- the reaction CHCNCH* → CHNC* + CH* on Ir(111): RPBE//rev-vdW-DF2 activation barrier from the adsorbed reactant 1.23 eV
- amorphous indium gallium zinc oxide with an atomic ratio of In:Ga:Zn = 1:2:1, O atom (bonded to 2 In, 1 Ga and 1 Zn; 3.85 Å from the defect) at interstitial H (charge -1; as a hydroxyl; nearest metals Ga at 2.4 Å, In at 2.5 Å, Ga at 2.8 Å, Ga at 2.9 Å and In at 3.0 Å): HSE06 on r²SCAN geometries (remark: such values missed their lab check; a learned potential made the glass; it may ionize in a larger cell; metals trap two of the electrons, and in HSE06 such forms are almost never as stable as charge +1; includes a lasting rearrangement of the glass) quadrupole coupling C_Q of ¹⁷O -2.03 MHz
- HfZrO4 in Pc, interstitial O, an ordered alloy, in its lowest form at each charge: HSE06 (remark: not checked against measurements) lowest principal value of the elastic dipole (positive if it expands the crystal) (charge 0) 1.1 eV, middle principal value of the elastic dipole (positive if it expands the crystal) (charge 0) 9.2 eV, highest principal value of the elastic dipole (positive if it expands the crystal) (charge 0) 15.8 eV
- the gas-phase dissociative electron attachment e⁻ + SiH3(CH2SiMe3) → SiH3 + CH2SiMe3⁻: ωB97M-V//ωB97X-D3(BJ) (remark: not checked against measurements) thermochemical threshold energy at 0 K 2.94 eV
- gaseous ZnCl(NH2), name: amidochlorozinc: ωB97M-V//ωB97X-D3(BJ) (remark: not checked against measurements) vertical ionization energy 9.81 eV, adiabatic ionization energy 9.40 eV, adiabatic electron affinity 0.40 eV, anion vertical detachment energy 1.60 eV
- bare cubic TaN(100), distorted, Si atom (bonded to N of the surface) of reacted SiCl4 (split into Si (on N) and 4 × Cl (on Ta)), coverage 0.65 per nm²: r²SCAN ΔSCF on r²SCAN+rVV10 geometries (remark: its lab check passed, but had no case like this; the thin slab distorts; the surface is metastable, as it has a lower form; the slab is probably too thin, so it may be 0.4 eV off; other products may be lower) core-level Si 2p3/2 binding energy (from the Fermi level, calibrated to one measured line) 101.26 eV
- bare rutile SnO2(110), surface Sn atom (bonded to 6 O; 1.2 Å below the surface's top heavy atom; one of 6 alike): r²SCAN ΔSCF on r²SCAN+rVV10 geometries (remark: its lab check passed, but had no case like this; its calibration, in a metal, may not carry over) core-level Sn 3d5/2 binding energy (from the vacuum level, calibrated to one measured line) 492.40 eV
- polar orthorhombic Hf0.5Zr0.5O2 (space group 29) with cation-site Co at 3.12% and compensating O vacancies on 1.56% of the O sublattice, at zero stress, single quasirandom Zr16Hf15CoO63 supercell without domain walls, tensor axes: 1 long axis, 3 along P (P = 0 in fluorite): LDA (remark: not checked against measurements; the gap is narrow, which makes responses unsure) piezoelectric constant d33 -2.8 pm/V, piezoelectric constant d31 -1.0 pm/V, piezoelectric constant d32 -2.8 pm/V, piezoelectric constant d15 -2.0 pm/V, piezoelectric constant d24 8.7 pm/V, piezoelectric constant d33,f of a clamped film (along c) -4.14 pm/V
- amorphous H12Si108 (a-Si:H, 10 at.% H), reaction Si-Si + H2 → Si-H + H-Si of one molecule with one Si-Si bond, at one 2.43 Å bond picked for a low product, with the attacked Si bonded to 4 Si, and the leaving Si to 4 Si at angles of 62°, 91° and 119° to the bond, with the molecule beside it, before it reacts: r²SCAN+rVV10 (remark: a learned potential made the glass) Bader charge of the attacked Si -0.09 e, Bader charge of the leaving Si -0.06 e, Bader charge of the molecule's attacking H -0.07 e, Bader charge of the transferred H -0.01 e
- gaseous ZnMe(OEt), name: ethoxo(methyl)zinc: binary-encounter-Bethe (BEB) theory on Hartree-Fock orbitals with an ωB97M-V threshold (remark: not checked against measurements) total electron-impact ionization cross section at 10 eV 0.176 Å², total electron-impact ionization cross section at 12 eV 0.714 Å², total electron-impact ionization cross section at 15 eV 1.77 Å², total electron-impact ionization cross section at 20 eV 4.41 Å², total electron-impact ionization cross section at 30 eV 8.40 Å², total electron-impact ionization cross section at 50 eV 12.0 Å²
- polar orthorhombic ZrO2 (space group 29) with a cation-site Te fraction of 12.5%, zero stress, single Zr28Te4O64 SQS, homogeneous polarization switching via the tetragonal phase: HSE06 on r²SCAN+rVV10 geometries (remark: the tetragonal structure is distorted) calculated band gap (at the transition state) 4.1 eV
- dissociation of adsorbed SiH3OC(CH3)(CHC(CH3)(O)) into acac* and SiH3* on Rh(211), acac: acetylacetonate: harmonic transition-state theory on rev-vdW-DF2 (remark: this method missed its lab check on barriers; the path may rise further; it probably has a faster way to split; only an estimate, as no saddle converged; further bonds break past the saddle) log10 of the reaction probability per collision from the gas (300 °C) 0.0